First-principles data

Compound; Space group; System; Functional; Remark; Result
wurtzite AlN alloyed with Zn at 2.08% of the metal sites and O at 2.08% of the non-metal sites; -; zero stress, one Al₄₇ZnN₄₇O SQS supercell, best unconstrained minimum-energy path found for switching 48 f.u.; r2SCAN+rVV10; not checked against measurements; transition-state energy for polarization switching, relative to the initial polar state 91.9 meV per formula unit
theta-alumina; -; vacancy on the oxygen sublattice complexed with a fluorine substitutional on oxygen, ground-state configuration in each charge state; DD-r2SCAN; not checked against measurements; "lowest eigenvalue of the elastic dipole tensor in charge state +1, with the Fermi level at the VBM (positive for lattice expansion) -4.7 eV; elastic dipole P_mid (intermediate eigenvalue, positive for outward expansion of the crystal), charge +1, E_F = VBM -1.1 eV; most positive principal value of the elastic dipole tensor for charge state +1, Fermi level pinned at the VBM (positive for an expansive defect) 2.4 eV"
single Cu self-adatom on Cu(100) under 1.5% biaxial tension; -; -; transition-state theory on r2SCAN+rVV10; "not checked against measurements; the prefactor is assumed, and may be tenfold off"; "exchange rate per path with a surface atom at 25 °C 0.57 s⁻¹; exchange rate per path with a surface atom at 100 °C 220 s⁻¹; exchange rate per path with a surface atom at 250 °C 190000 s⁻¹; exchange rate per path with a surface atom at 400 °C 7.9e+06 s⁻¹"
amorphous InZnO_x (In/Zn = 1/5); -; "O atom (bonded to 1 In and 3 Zn; 2.52 Å from the defect) at an O vacancy (charge 0; the missing O was bonded to 1 In and 3 Zn; nearest metals Zn at 1.7 Å, Zn at 1.8 Å, Zn at 2.1 Å, In at 2.2 Å and Zn at 2.9 Å)"; r²SCAN; "such values missed their lab check; a learned potential made the glass; it may ionize in a larger cell"; "¹⁷O quadrupole coupling C_Q (eQV_zz/h) 2.54 MHz; electric-field-gradient (EFG) asymmetry η 0.71"
the gas-phase dissociation HfCl3(NSi2H6) → HfCl3 + NSi2H6; -; -; PBE0-D3(BJ)//ωB97X-D3(BJ); not checked against measurements; bond dissociation energy D_0 4.91 eV
a free-standing (101) film of 6 cation layers cut from tetragonal (P42/nmc) ZrO2; -; indexed on a 3.6 × 3.6 × 5.2 Å cell, bare, doped with 1 Ti for Zr per 45 Å² cell, dopants in the second cation layer; r2SCAN on r2SCAN+rVV10 geometries; the same calculation in r2SCAN+rVV10 missed its lab check; E_seg (vs. middle of the film, negative = favorable) -0.117 eV per Ti
Si-Si dimer bond cleavage by aqueous OH⁻ at Si(OH)-Si in the H-terminated nine-atom Si(100) cage cluster model of silicon; -; microsolvated by 3 additional H2O, c(etchant) = 1 mol/L, direct path without an adduct; ωB97M-V/SMD//B3LYP-D4; this method missed its lab check; "relative Gibbs energy of the pre-reactive complex (25 °C, separated reactants as zero) -19.3 kJ mol⁻¹; ΔG(TS1) vs. separated reactants (Si-O forms, Si-Si breaks, 25 °C) 46.2 kJ mol⁻¹; G(intermediate) − G(separated reactants) at 25 °C (bond broken, new group on the center) -36.4 kJ mol⁻¹; ΔG of TS2 vs. separated reactants (H transfer, 25 °C) -18.0 kJ mol⁻¹; product-complex free energy at 25 °C, referenced to the free reactants -97.9 kJ mol⁻¹"
InGaZnO₄ in the amorphous phase; -; "O atom (bonded to 2 In, 1 Ga and 1 Zn; to 1 In, 1 Ga and 1 Zn without the defect; 2.60 Å from the defect) at an O vacancy holding two H (charge +2; as one H on metal and a hydroxyl; the missing O was bonded to 3 In and 1 Zn; nearest metals In at 2.0 Å, In at 2.3 Å, In at 2.4 Å, Zn at 2.4 Å and Zn at 3.0 Å)"; r²SCAN; "not checked against measurements; a learned potential made the glass; without the cell's charged background, about 0.2 eV higher per unit of positive charge; with the core hole its sign may differ"; "initial-state O 1s core-level binding energy shift relative to the O average in the defect-free film 0.64 eV; defect-induced initial-state shift in the O 1s binding energy of the same atom 0.59 eV"
m-hafnium oxide; -; zirconium substitutional on hafnium, charge -1, spin 1/2, about C1 symmetry, nucleus: O with 3 Hf at 2.12 to 2.24 Å and 1 Zr at 2.25 Å, 2.25 Å from the atom with the most spin; PBEsol on HSE06 geometries; the sign means little, as η is near 1; ¹⁷O NQCC -0.58 MHz
reaction Al(CH₃)₃Br* + TaBr₄* → Al(CH₃)₂Br* + Ta(CH₃)Br₄* on the Al-terminated Al₃Ta(110) surface; -; -; r2SCAN+rVV10//rev-vdW-DF2; this method puts whole depositions too far uphill; ΔE of reaction with adsorbates at infinite separation 0.00 eV
isolated neutral C–Hf atom pair; -; different orbitals for different spins, lowest state found; scalar-relativistic r2SCAN; -; "⟨S²⟩(R = 1.1 Å) 2.00; ⟨S²⟩(R = 1.2 Å) 0.68; ⟨S²⟩(R = 1.3 Å) 2.01; ⟨S²⟩(R = 1.4 Å) 2.01; ⟨S²⟩(R = 1.5 Å) 2.01; ⟨S²⟩(R = 1.6 Å) 2.01"
hexagonal Zr₅Sn₃Se (zirconium tin selenide); P6₃/mcm, hexagonal; r2SCAN-optimized geometry; PBEsol; -; "G/A (ballistic) across (0001) 0.291 ×10¹⁵ S/m²; G/A (ballistic) across (101̄0) 0.177 ×10¹⁵ S/m²; G/A (ballistic) across (112̄0) 0.181 ×10¹⁵ S/m²; G/A (ballistic) across (101̄1) 0.260 ×10¹⁵ S/m²"
gallium nitride (GaN); -; mercury substitutional on gallium, net magnetization 1 μB (q = 0), 0 μB (q = -1); HISS; -; "configuration coordinate displacement ΔQ for the 0/-1 transition 2.51 amu^½ Å; ΔR_max between charge states 0 and -1 0.15 Å"
isolated neutral S–Mn atom pair; -; different orbitals for different spins, lowest state found; scalar-relativistic r2SCAN; -; "⟨S²⟩(R = 0.2 Å) 0.77; ⟨S²⟩(R = 0.25 Å) 0.77; ⟨S²⟩(R = 0.3 Å) 0.77; ⟨S²⟩(R = 0.35 Å) 0.76; ⟨S²⟩(R = 0.4 Å) 3.75; ⟨S²⟩(R = 0.45 Å) 3.75"
clean (0001) facet of Ru; -; "reaction Ru(chd)(CO)3 → Ru(chd)(CO)3* (between the inhibitors; Ru(chd)(CO)3 = tricarbonyl(1,3-cyclohexadiene)ruthenium) at a full inhibitor layer of ethanol (bound by EtOH → C2H5O* + ½ H2; 5.7 per nm²), less one molecule per cell,, 1.57 nm² supercell"; r2SCAN+rVV10; "not checked against measurements; other bonds change too"; reaction energy from the separated reactants to the adsorbed products -2.92 eV
clean (111) facet of Pt; -; "reaction [C2H3O2]* + MoCl5 → Cl* + [C2H3O2]MoCl4* at a full inhibitor layer of acetic acid (bound by AcOH → C2H3O2* + ½ H2; 7.2 per nm²), 1.67 nm² supercell"; r2SCAN+rVV10; "not checked against measurements; an unconfirmed saddle"; transition-state energy relative to the separated reactants 1.41 eV
gaseous NEtMe2⁺; -; doublet, cation of: ethyldimethylamine; ωB97X-D3(BJ); -; zero-point energy 4.047 eV
amorphous Ta₂O₅ with 4.7×10¹⁴ OH/cm²; -; "reaction [C2H5O]* + MoCl5 → Cl* + [C2H5O]MoCl4 at a full inhibitor layer of ethanol (bound by EtOH + OH* → C2H5O* + H2O; 4.7 per nm²), 1.27 nm² supercell"; r2SCAN+rVV10; "not checked against measurements; a higher saddle may lie on the way; from a constrained structure, not a true saddle; one patch of a glass that a learned potential made; the products lie above the transition state; the slab has a lower form; the top may be a constrained point on the way into the layer"; transition-state energy relative to the separated reactants -0.42 eV
pseudomorphic Nb bilayer on the Ta(110) surface; -; -; RPBE; the added element's arrangement is assumed; WF 4.33 eV
parallel bilayer of BN midway between Ab Bc and Ab Ca stacking; -; biaxial strain of -4%, stacking sequence read from the bottom up, capital letters denote anions; optB86b-vdW; "not checked against measurements; sensitive to the choice of valence shells"; "energy relative to Ab Bc stacking 3.69 meV per unit cell; interlayer spacing d (between the facing atomic planes) 3.294 Å"
HfO₂:In (Pca2₁, 6.25% cation-site substitution, 1.56% of O sites vacant for charge balance); -; fully relaxed Hf₃₀In₂O₆₃ supercell, one special quasi-random structure; LDA; -; "tr(ε^S)/3 (static, relative) 20.8; ε_11^S (static, a = long axis) 18.6; constant-strain static dielectric constant, b-axis component 22.6; clamped static relative permittivity along the polar axis c 21.3"
Hf₀.₅Zr₀.₅O₂:Ca (Pca2₁, 3.12% cation-site substitution, 1.56% of O sites vacant for charge balance); -; (001) thin film, in-plane biaxial strain +2%, one Zr₁₆Hf₁₅CaO₆₃ quasirandom supercell, homogeneous ferroelectric switching along the Pbcm path in which O²⁻ penetrates the cation planes; r²SCAN; "the same calculation in r2SCAN+rVV10 missed its lab check; real films switch at far lower fields"; "forward intrinsic coercive field (maximum-slope estimate from the switching path) 17.2 MV/cm; homogeneous-switching coercive field from the path's steepest slope, backward 17.2 MV/cm"
amorphous InZnO_x (In/Zn = 5/1); -; "H atom (of a hydroxyl; nearest O at 1.014 and 1.53 Å; its O has In at 2.13 Å (which has 6 O), In at 2.42 Å (5 O), In at 2.50 Å (6 O), In at 2.62 Å (5 O)) at interstitial H (charge -1; as a hydroxyl; nearest metals In at 2.5 Å, In at 2.6 Å, In at 2.6 Å, In at 2.7 Å and In at 3.0 Å)"; HSE06 on r2SCAN geometries; "such values missed their lab check, which had only other elements; a learned potential made the glass; it may ionize in a larger cell; metals trap two of the electrons, and in HSE06 such forms are almost never as stable as charge +1; includes a lasting rearrangement of the glass"; "C_Q(²H) 0.157 MHz; electric-field-gradient (EFG) asymmetry η 0.03"
cubic indium phosphide (InP); F4̄3m, cubic; under [100] uniaxial tensile stress; PBEsol; not checked against measurements; engineering tensile strain at peak stress 32.5 %
otherwise H-covered Si(001) with a (2×1) reconstruction; -; "reaction SiH2Cl* → SiH* + HCl(g) (elimination from an adsorbed fragment; the group's Cl leaves with one of its own H atoms) at the two atoms of one dimer (Si-SiH2Cl and Si-H), 2.36 nm² surface cell"; transition-state theory on rev-vdW-DF2//r2SCAN+rVV10; not checked against measurements; "log10[k(400 °C)/s⁻¹], starting from the first state of the path -5.6; log10[k(600 °C)/s⁻¹], starting from the first state of the path -1.1; log10[k(800 °C)/s⁻¹], starting from the first state of the path 1.7; log10[k(1000 °C)/s⁻¹], starting from the first state of the path 3.6"
porous organosilicate glass (SiCOH) with two methyl groups to three Si (modelled as Si27C18O45H54); -; one N2 molecule, at one cell's bottleneck, centred 2.82 Å from the nearest atom of the undisturbed glass, closest contact N to H 2.87 Å; r2SCAN+rVV10; "not checked against measurements; the glass is a bond-switching model; a lower path may be missing; the top is approximate, as no saddle converged"; "E_TS − E_gas for permeation (TS: highest point of the easiest path through the glass, gas: free-gas reference state) -0.12 eV; migration barrier from the lowest-energy site to the highest saddle point on the most favorable path through the glass 0.08 eV; change in the permeation barrier due to zero-point motion 0.01 eV"
reaction Ni(EtCp)2* → Ni(EtCp)* + (EtCp)* on Si-terminated NiSi2(111); -; -; harmonic transition-state theory on rev-vdW-DF2; "this method missed its lab check on barriers; the path may rise further; only an estimate, as no saddle converged"; "200 °C forward rate constant, log10(k/s⁻¹) 5.4; 300 °C forward rate constant, log10(k/s⁻¹) 6.8; 400 °C forward rate constant, log10(k/s⁻¹) 7.8; log10 of the backward rate constant in site⁻¹ s⁻¹ at 300 °C and unit coverages -10.1; log10 of the reactive uptake coefficient per gas-surface collision at T = 300 °C -0.5"
Ruddlesden-Popper Sr2TiO4 with 2 Al for Ti and 1 O vacancy in 4 formula units; -; lowest arrangement found, stress-free, space group Cmmm, the ideal Ruddlesden-Popper cell's axes a ≤ b; PBEsol; not checked against measurements; "a 3.855 Å; lattice parameter b 3.856 Å; c 12.308 Å; V/f.u. 91.47 Å3; average bond angle at anions shared by neighboring octahedra 180.0 degrees"
hydrolytic cleavage of the silicon–oxygen bond of the SiO₂ model compound Si(OSiH₃)₂(OH)-OSiH₃ by H2O in an aqueous medium; -; associative pathway in pure water, 3 extra explicit H2O; ωB97M-V/SMD//B3LYP-D4; this method missed its lab check; "third-intermediate (adduct) electronic energy relative to the reactants at infinite separation 6.1 kJ mol⁻¹; TS4 electronic energy relative to infinitely separated reactants (Si-O bond scission) 16.4 kJ mol⁻¹; electronic energy of the post-reaction complex with respect to the separated reactants -31.0 kJ mol⁻¹"
the gas-phase dissociative ionization e⁻ + AlH(CF3) → AlH⁺ + CF3 + 2 e⁻; -; -; PBE0-D3(BJ)//ωB97X-D3(BJ); not checked against measurements; thermochemical onset at 0 K 10.02 eV
hydrogenated amorphous silicon carbonitride (SiCN:H) with 39% H (modelled as Si36N22C28H54); -; reaction Si-CH3 + HF → Si-F + CH4 of one molecule with one Si-CH3 bond, at one 1.87 Å bond picked as typical, with the attacked Si bonded to 2 N and 2 C, and the leaving C to 3 H and 1 Si at angles of 107°, 111° and 115° to the bond; transition-state theory on r2SCAN+rVV10; "not checked against measurements; the glass is a bond-switching model; may be several orders of magnitude too high; no tunnelling or back reaction"; "log₁₀ k (k in s⁻¹, from the reactant complex, 25 °C) -6.2; log10(r/s⁻¹) for the per-bond rate r at 25 °C and an equilibrium gas pressure of 1 bar -18.9"
pair of parallel-oriented MoSi₂N₄ septuple layers stacked AbBcBbA BcCaCcB from bottom to top; -; stacking written from the bottom layer up, anion sites capitalized, field-effect doping with two symmetric gates, 300 K electronic temperature, no relaxation upon doping; r2SCAN+rVV10; not checked against measurements; "fraction of the added charge held by layer 1 from the bottom with the stack doped to 0.3×10¹³ electrons per cm² 0.06; fraction of the added charge held by layer 2 from the bottom with the stack doped to 0.3×10¹³ electrons per cm² 0.94; fraction of the added charge held by layer 1 from the bottom with the stack doped to 1×10¹³ electrons per cm² 0.27; fraction of the added charge held by layer 2 from the bottom with the stack doped to 1×10¹³ electrons per cm² 0.73; fraction of the added charge held by layer 1 from the bottom with the stack doped to 3×10¹³ electrons per cm² 0.41; fraction of the added charge held by layer 2 from the bottom with the stack doped to 3×10¹³ electrons per cm² 0.59"